Calculated properties

Mn₂Fe₅Co (#139) | optPBE-vdW | density of states within about 0.4 eV of the Fermi energy 1.259 states/eV per atom | near-E_F spin polarization 30.05 % | maximum spin magnetic moment on a single atom 2.291 μ_B
Zr₄Ga₂BC (#10) | LDA | density of states within about 0.4 eV of the Fermi energy 0.503 states/eV per atom